## interstitial C in a TiN(001)/m-HfO2(010)/TiN(001) stack, 2.1 Å from the electrode's outer plane at interface 1, 9.4×10¹³ per cm²
DFT (PBEsol) results
remark: one site in one model; the defect moves or rebonds away from this site; includes another atom's leaving its site; includes a wider rearrangement of the stack; only its sign was checked against measurements
shift of the metal/oxide barrier for electrons (positive toward higher effective work function): 0.82 eV